Simulation summary

When an O vacancy capturing one H in amorphous In-Zn-O (In:Zn = 2:1) (5 sites averaged, local shell In3Zn1) is calculated with HSE06 hybrid DFT (remark: a learned potential made the glass; not checked against measurements; the RPA puts such levels lower in energy; leaves out sites that trap nothing; some of its traps are shallow in r2SCAN, and may ionise in a larger cell), the (-1/+1) CTL below the CBM is -1.21 eV and the energy of the conduction band minimum relative to the (+1/-1) transition level, after any downhill hop at each charge is -1.25 eV.
When an interstitial O$_2$ molecule in amorphous In-Ga-Zn oxide (In:Ga:Zn = 3:2:1) (void-edge site that at charge 0 holds triplet O$_2$ bound end-on to In, O–In = 2.50 Å, distal O not bonded to a metal) is calculated with HSE06 (relaxed in HSE06) (remark: a learned potential made the glass; not checked against measurements, and a related check on crystals missed; one site in one model), the (-2/-1) CTL below the CBM is 0.48 eV.
When a single Cl-for-O substitution in a low-density model of amorphous InGaZnO$_4$ at 4.75 g/cm³ (O site, original bond lengths Ga–O 1.88 Å, In–O 2.10 and 2.22 Å, Zn–O 2.48 Å) is calculated with HISS (remark: a learned potential made the glass; not checked against measurements; one site in one model; may include the glass's own relaxation; includes a lasting rearrangement of the glass), the (-1/+1) CTL below the CBM is 0.18 eV.
We ran HISS on F on O's site in amorphous In-Ga-Zn oxide (In:Ga:Zn = 1:2:1) (at an O site originally bonded to Ga at 1.85 Å, Zn at 1.94 Å, In at 2.27 Å) (remark: a learned potential made the glass; not checked against measurements; one site in one model) and found that its (-1/+1) CTL below the CBM is -0.42 eV.
When O_i defect in amorphous In-Ga-Zn oxide, cation ratio In:Ga:Zn = 10:1:1 (at a site where it rests at charge 0 as a peroxide ion, with O bonded to In at 2.24 Å, Ga at 2.26 Å, In at 2.27 Å, and O bonded to In at 2.14 Å, In at 2.29 Å) is calculated with HSE06 hybrid DFT (remark: a learned potential made the glass; not checked against measurements, and a related check on crystals missed; the RPA puts such levels lower in energy; one site in one model), the (-2/0) CTL below the CBM is 0.48 eV.
We ran r2SCAN meta-GGA on oxygen vacancy (V_O) in amorphous indium gallium oxide with In:Ga = 2:1 (180-atom cell, configuration 5) (remark: a learned potential made the glass; not checked against measurements; the RPA puts such levels lower in energy; corrected for the glass's own relaxation) and found that its +2/0 transition level depth below the conduction band edge, from the global-minimum site of each charge state is -0.73 eV.
We ran HSE06 hybrid DFT on O_i defect in amorphous In-Ga oxide, cation ratio In:Ga = 3:1 (site forming a peroxide in charge state 0, one O bonded to Ga (1.96 Å) and In (2.20 Å), the other to Ga (1.88 Å) and In (2.56 Å)) (remark: a learned potential made the glass; not checked against measurements, and a related check on crystals missed; the RPA puts such levels lower in energy; one site in one model) and found that its (-2/0) CTL below the CBM is 0.67 eV.
When N_O in amorphous In-Ga-Zn-O (In:Ga:Zn = 1:1:4) (at an O site with original Zn–O bonds of 1.97 and 1.97 Å and In–O bonds of 2.08 and 2.48 Å) is calculated with r2SCAN meta-GGA (remark: a learned potential made the glass; not checked against measurements, and a related check on crystals missed; the RPA puts such levels lower in energy; one site in one model), the (-1/+1) CTL below the CBM is 0.48 eV.
When O_i defect in amorphous In-Ga-Zn oxide, cation ratio In:Ga:Zn = 2:3:1 (site optimized at q = 0 to a peroxide unit, with In neighbors 2.16 and 2.26 Å from one O and 2.16 and 2.24 Å from the other) is calculated with HISS (remark: a learned potential made the glass; not checked against measurements, and a related check on crystals missed; one site in one model), the (-2/0) CTL below the CBM is 1.84 eV and the (-2/0) CTL above the VBM is 1.82 eV.
When F on O's site in amorphous In-Zn oxide (In:Zn = 1:2) (at an O site originally bonded to Zn at 1.95 Å, Zn at 1.98 Å, In at 2.17 Å, In at 2.28 Å) is calculated with r2SCAN meta-GGA (remark: a learned potential made the glass; not checked against measurements; one site in one model; in a larger cell the conduction band may take its electrons), the (-1/+1) CTL below the CBM is -1.32 eV.
We ran HSE06 hybrid DFT on interstitial H in amorphous In-Ga-Zn oxide (In:Ga:Zn = 4:1:1) (mean over sites) (remark: a learned potential made the glass; not checked against measurements; the RPA puts such levels lower in energy; some of its traps are shallow in r2SCAN, and may ionise in a larger cell) and found that its (-1/+1) CTL below the CBM is -0.90 eV and its energy of the conduction band minimum relative to the (+1/-1) transition level, after any downhill hop at each charge is -0.90 eV.
When interstitial O in amorphous In-Zn oxide (In:Zn = 1:3) (mean over sites) is calculated with r2SCAN meta-GGA (remark: a learned potential made the glass; not checked against measurements, and a related check on crystals missed; the RPA puts such levels lower in energy), the (-2/0) CTL below the CBM is 0.40 eV.
We ran HSE06 hybrid DFT on H_i defect in amorphous In-Zn oxide, cation ratio In:Zn = 1:5 (mean over samples) (remark: a learned potential made the glass; not checked against measurements; the RPA puts such levels lower in energy; some of its traps are shallow in r2SCAN, and may ionise in a larger cell) and found that its +1/-1 transition level depth below the conduction band edge, from the global-minimum site of each charge state is -0.78 eV.
We ran HISS on N on O's site in amorphous Ga-Zn oxide (Ga:Zn = 1:5) (mean over sites) (remark: a learned potential made the glass; not checked against measurements, and a related check on crystals missed) and found that its (-1/+1) CTL below the CBM is 1.49 eV and its (-1/+1) CTL above the VBM is 1.93 eV.
When H_i defect in amorphous In-Ga oxide, cation ratio In:Ga = 1:2 (180-atom cell, configuration 2) is calculated with HSE06 hybrid DFT (remark: a learned potential made the glass; not checked against measurements; the RPA puts such levels lower in energy), the (+1/-1) transition level below the conduction band minimum (most stable site for each charge state, hydride only for charge -1) is -0.77 eV and the +1/-1 transition level depth below the conduction band edge, from the global-minimum site of each charge state is -0.31 eV.
We ran HISS on N_O in amorphous In-Ga-Zn-O (In:Ga:Zn = 3:1:1) (O site, first coordination shell in the undefected structure: 3 In at 2.03, 2.06, 2.09 Å) (remark: a learned potential made the glass; not checked against measurements, and a related check on crystals missed; one site in one model) and found that its (-1/+1) CTL below the CBM is 0.60 eV and its (-1/+1) CTL above the VBM is 2.41 eV.
When one N atom replacing one O atom in amorphous Ga-Zn oxide (Ga:Zn atomic ratio 2:1) (O site, first coordination shell in the undefected structure: 3 Ga at 1.84, 1.86, 1.89 Å) is calculated with r2SCAN meta-GGA (remark: a learned potential made the glass; not checked against measurements, and a related check on crystals missed; the RPA puts such levels lower in energy; one site in one model), the (-1/+1) CTL below the CBM is 1.12 eV.
When N on O's site in amorphous In-Ga-Zn oxide (In:Ga:Zn = 5:1:6) (at an O site originally bonded to Zn at 1.94 Å, Zn at 1.97 Å, Zn at 2.03 Å, In at 2.10 Å) is calculated with r2SCAN meta-GGA (remark: a learned potential made the glass; not checked against measurements, and a related check on crystals missed; a single hole may be bound too weakly; one site in one model), the (0/+1) CTL below the CBM is 0.38 eV and the (0/+1) CTL above the VBM is 0.64 eV.
We ran r2SCAN meta-GGA on self-trapped holes (a peroxide at charge +2) in amorphous In-Ga oxide (In:Ga = 1:1) (on atoms within a few Å of an O site at the top of the valence band, originally bonded to In at 2.00 Å, In at 2.04 Å) (remark: a learned potential made the glass; not checked against measurements, and a related check on crystals missed; a single hole may be bound too weakly; one site in one model; includes a lasting rearrangement of the glass) and found that its (+1/+2) CTL below the CBM is 1.06 eV and its (+1/+2) CTL above the VBM is 0.36 eV.
We ran r2SCAN meta-GGA on one N atom replacing one O atom in amorphous In-Ga oxide (In:Ga atomic ratio 1:5) (O site, first coordination shell in the undefected structure: 3 Ga at 1.87, 1.91, 1.92 Å) (remark: a learned potential made the glass; not checked against measurements, and a related check on crystals missed; a single hole may be bound too weakly; one site in one model) and found that its (0/+1) CTL below the CBM is 0.64 eV, its (-1/0) CTL below the CBM is 0.34 eV, its (0/+1) CTL above the VBM is 1.43 eV and its (-1/0) CTL above the VBM is 1.73 eV.
When one N atom replacing one O atom in amorphous Ga-Zn oxide (Ga:Zn atomic ratio 1:1) (O site with Ga–O = 1.79 Å and Zn–O = 1.90, 1.95 Å before defect formation) is calculated with HSE06 (relaxed in HSE06) (remark: a learned potential made the glass; not checked against measurements, and a related check on crystals missed; one site in one model; includes a lasting rearrangement of the glass), the (0/+1) CTL below the CBM is 1.31 eV, the (-1/+1) CTL above the VBM is 1.71 eV and the (0/+1) CTL above the VBM is 1.56 eV.
We ran rev-vdW-DF2 on chromium ad-atom on a free-standing single sheet of hexagonal BN (remark: the conduction band edge is a weakly bound state; such values missed their lab check) and found that its (0/+1) CTL below the CBM is 3.48 eV.
When F on O's site in amorphous In-Ga-Zn oxide (In:Ga:Zn = 2:1:3) (at an O site originally bonded to Ga at 1.84 Å, Zn at 2.00 Å, Ga at 2.15 Å, In at 2.18 Å) is calculated with HSE06 (relaxed in HSE06) (remark: a learned potential made the glass; not checked against measurements; one site in one model), the (-1/+1) CTL below the CBM is -0.48 eV.
When F on O's site in amorphous In-Ga-Zn oxide (In:Ga:Zn = 5:1:3) (at an O site originally bonded to Zn at 2.10 Å, In at 2.10 Å, In at 2.12 Å, In at 2.33 Å) is calculated with r2SCAN meta-GGA (remark: a learned potential made the glass; not checked against measurements; one site in one model; in a larger cell the conduction band may take its electrons; the ion has left its site, so it's more like an interstitial near a neutral vacancy), the (-1/+1) CTL below the CBM is -1.01 eV.
We ran HSE06 hybrid DFT on N on O's site in amorphous In-Ga-Zn oxide (In:Ga:Zn = 1:1:2) (at an O site originally bonded to Zn at 1.93 Å, Zn at 2.01 Å, In at 2.08 Å, Zn at 2.11 Å) (remark: a learned potential made the glass; not checked against measurements, and a related check on crystals missed; the RPA puts such levels lower in energy; one site in one model) and found that its (-1/+1) CTL below the CBM is 0.68 eV.
We ran r2SCAN meta-GGA on a-Ga$_2$O$_3$ with interstitial O (site optimized at q = 0 to a peroxide unit, with Ga neighbors 1.97 and 2.01 Å from one O and 1.88 and 2.12 Å from the other) (remark: a learned potential made the glass; not checked against measurements, and a related check on crystals missed; a single hole may be bound too weakly; one site in one model) and found that its (-1/0) CTL below the CBM is 1.20 eV, its (-2/-1) CTL below the CBM is 1.96 eV, its (-1/0) CTL above the VBM is 1.30 eV and its (-2/-1) CTL above the VBM is 0.54 eV.